DFT results

Q: What does MS2 give for δ-AuSn in P63/mmc, No. 194?
A: The density of states within about 0.2 eV of the Fermi energy is 0.325 states/eV per atom and the average vF is 11.55 10⁵ m/s.

Q: What does PBE give for CaCoNiP2 in I-4m2?
A: The density of states within about 0.2 eV of the Fermi energy is 0.694 states/eV per atom, the electron spin polarization in an energy window around EF is -31.80 % and the largest atomic spin magnetic moment is 0.535 μ_B.

Task: estimate the PBEsol result for Pb2Ge in Fm-3m.
Answer: density of states within about 0.2 eV of the Fermi energy 0.291 states/eV per atom, average vF 7.912 10⁵ m/s, VRH shear modulus G 6.46 GPa, Hill-averaged Young's modulus 18.52 GPa, elastic constant C11 60.35 GPa and elastic constant C12 39.87 GPa

Task: estimate the PBEsol result for WC-type TaC.
Answer: density of states within about 0.2 eV of the Fermi energy 0.809 states/eV per atom and average vF 3.762 10⁵ m/s

Q: What does PW91 give for WMoCuAl5 in P4/mmm, No. 123 (-1.6% (001) biaxial strain) (remark: doubtful)?
A: The density of states within about 0.2 eV of the Fermi energy is 0.127 states/eV per atom.

Task: estimate the AM05 result for CuInAl in Fmmm, No. 69.
Answer: density of states within about 0.2 eV of the Fermi energy 0.356 states/eV per atom

Task: estimate the PBEsol result for As in Pm-3m, No. 221.
Answer: density of states within about 0.2 eV of the Fermi energy 0.420 states/eV per atom, VRH shear modulus G 41.65 GPa, Hill-averaged Young's modulus 107.9 GPa, elastic constant C11 196.4 GPa, elastic constant C12 33.13 GPa and elastic constant C44 25.60 GPa
As measured, As (R-3m) has a Young's modulus of 39.8 GPa.

Q: What does WC give for Zn3Sb2 in Pn-3m, No. 224 (at a pressure of 4.5 GPa) (remark: doubtful)?
A: The density of states within about 0.2 eV of the Fermi energy is 0.261 states/eV per atom.